Calculated properties

1. clean Si(100)-p(2×2) with buckled dimers, surface Si atom (bonded to 3 Si, and to Ti of the adsorbate; 0.4 Å below the adsorbate-free surface's top heavy atom) beside intact adsorbed TiI4, coverage 0.85 per nm²: r2SCAN ΔSCF on r2SCAN+rVV10 geometries (remark: its lab check passed, but had no case like this; at best metastable, as a reacted form is lower; less sure, as electrons probably drifted into a level that the hole pulls down) BE(Si 2p3/2) relative to E_vac of the surface prior to adsorption (single-line experimental calibration) 103.91 eV, Si 2p3/2 binding energy shift relative to the substrate peak -0.33 eV, final-state contribution to the Si 2p3/2 core-level shift relative to the substrate peak 0.01 eV
2. pristine β-Si₃N₄(101̄0), surface Si atom (bonded to 3 N, and to O of the adsorbate; 0.3 Å above the adsorbate-free surface's top heavy atom; one of 2 alike) beside reacted acetic acid (split into C2H3O2 (on Si) and H (on N)), coverage 0.76 per nm²: PBEsol ΔSCF on r2SCAN+rVV10 geometries (remark: its lab check passed, but had no case like this; other products may be lower) BE(Si 2p3/2) relative to E_vac of the surface prior to adsorption (single-line experimental calibration) 108.22 eV, Si 2p3/2 binding energy shift relative to the substrate peak 0.95 eV
3. bare hexagonal La2O3(0001), Si atom (bonded to 3 C and Cl) of intact adsorbed SiMe3Cl, coverage 0.83 per nm²: HSE06 ΔSCF on r2SCAN+rVV10 geometries (remark: its lab check passed, but had no case like this; at best metastable, as a reacted form is lower; a little less sure, as it converged slowly) BE(Si 2p3/2) relative to E_vac of the surface prior to adsorption (single-line experimental calibration) 106.50 eV
4. amorphous SiO₂ bearing 4.1 OH groups per square nanometer, Si atom (in a molecule with no bond to the surface; bonded to F and 3 C) of intact adsorbed SiMe3F, coverage 0.69 per nm²: HSE06 ΔSCF on r2SCAN+rVV10 geometries (remark: its lab check passed, but had no case like this; one small patch, and a learned potential made the glass; the surface is metastable, as it has a lower form) BE(Si 2p3/2) relative to E_vac of the surface prior to adsorption (single-line experimental calibration) 106.62 eV, Si 2p3/2 binding energy shift relative to the substrate peak -2.29 eV